DFT results

crystal  symmetry  method  result
Y2Rh3GaSi4  P-4m2  r²SCAN  ρλ along the worst axis 35.6 ×10⁻¹⁶ Ω m²
Ru2TiSi  P4/mmm  r²SCAN  ρλ along the worst axis 128 ×10⁻¹⁶ Ω m²
La2ScCu  P4mm  r²SCAN  ρλ along the worst axis 56.3 ×10⁻¹⁶ Ω m²
MgZrMn2Ge2  P4mm  r²SCAN  ρλ along the worst axis 98.6 ×10⁻¹⁶ Ω m²
TaNb4W4  I4/mmm  r²SCAN  ρλ along the worst axis 10.0 ×10⁻¹⁶ Ω m²
Y2NiPd  Pmc21  r²SCAN  ρλ along the worst axis 22.4 ×10⁻¹⁶ Ω m²
Ca6Pd2O  P21/c  r²SCAN  ρλ along the worst axis 55.1 ×10⁻¹⁶ Ω m²
La2Pt4InSn  P-3m1  r²SCAN  ρλ along the worst axis 20.5 ×10⁻¹⁶ Ω m²
TaRuRhGa  I-4m2  r²SCAN  ρλ along the worst axis 126 ×10⁻¹⁶ Ω m²
In14SnSb  Amm2  r²SCAN  ρλ along the worst axis 16.5 ×10⁻¹⁶ Ω m²
ZrRh2Al5  I4/mmm  r²SCAN  ρλ along the worst axis 31.7 ×10⁻¹⁶ Ω m²
LaPdBi  P63/mmc  r2SCAN+rVV10  ρλ along the worst axis 368 ×10⁻¹⁶ Ω m²
Hf3Mn2Au  P4/mmm  r²SCAN  ρλ along the worst axis 40.3 ×10⁻¹⁶ Ω m²
Er4Ni13C4  Cmmm  r²SCAN  ρλ along the worst axis 29.8 ×10⁻¹⁶ Ω m²
Ru2Rh2Pt  P-3m1  r²SCAN  ρλ along the worst axis 11.3 ×10⁻¹⁶ Ω m²
Cu2Ag3In4  C2/m  r²SCAN  ρλ along the worst axis 16.7 ×10⁻¹⁶ Ω m²
Mg6GaAl2  C2/c  r²SCAN  ρλ along the worst axis 18.6 ×10⁻¹⁶ Ω m²
Zr6CuZn5  Immm  r²SCAN  ρλ along the worst axis 24.2 ×10⁻¹⁶ Ω m²
Sr3Zn3In  C2/m  r²SCAN  ρλ along the worst axis 53.8 ×10⁻¹⁶ Ω m²; spin polarisation of the current 5 %
La2Pt3AgSn4  P-4m2  r²SCAN  ρλ along the worst axis 22.1 ×10⁻¹⁶ Ω m²
Sr6CaMg  I4/mmm  r²SCAN  ρλ along the worst axis 31.6 ×10⁻¹⁶ Ω m²; spin polarisation of the current 8 %
BaPd3In5  Cmcm  r²SCAN  ρλ along the worst axis 32.0 ×10⁻¹⁶ Ω m²
La3CuAl4  Pmmn  r²SCAN  ρλ along the worst axis 47.8 ×10⁻¹⁶ Ω m²
MoCrGaC  P-6m2  r²SCAN  ρλ along the worst axis 50.1 ×10⁻¹⁶ Ω m²; spin polarisation of the current -21 %